DFT results

We ran r2SCAN+rVV10 on the etch step (*O)3Si(CH3) + CF3(g) → (*O)3Si(CH2•) + CHF3(g) (CF3• taking H) on α-cristobalite SiO2(101) with 4.9 single silanols per nm² (1.63 nm² cell) (remark: this method missed its lab check on barriers; a barrierless path may exist; semilocal DFT tends to lower or remove radicals' barriers) and found that its forward barrier from the adsorbed state is 0.54 eV, its energy of the transition state with respect to the infinitely separated reactants is 0.26 eV, its backward activation energy E_a,b (adsorbed products as reference) is 0.65 eV and its overall reaction barrier, taken as the greatest climb from any state to a later one on the energy profile including desorption is 0.54 eV.